Calculated properties

At the r²SCAN level, Ru substituting for Al at the Σ3 (112)[1-10] symmetric tilt grain boundary in RhAl with the CsCl structure (one solute per 0.87 nm² of GB, occupying the most loosely packed Al site) (remark: not checked against measurements; a lower, rearranged form isn't counted) shows a bulk-to-segregation-site energy difference for the solute, substitutional in bulk RhAl as reference (negative = exothermic segregation) of -0.15 eV.